First-principles data

According to r²SCAN+rVV10, a regular Hf-O bond near the interface of amorphous HfO2 on amorphous SiO2 (2.1 Å into the amorphous HfO2 from interface 1, total charge 0, reaction: among the atoms of Hf-O + H2O, a step that breaks Hf-O, Hf-O, Hf-O and O-H and forms Hf-O, Hf-O, Hf-O, Hf-O, Hf-O and O-H) (remark: one path at one site in one model; not checked against measurements) has a ΔE = E_final − E_initial of 1.43 eV.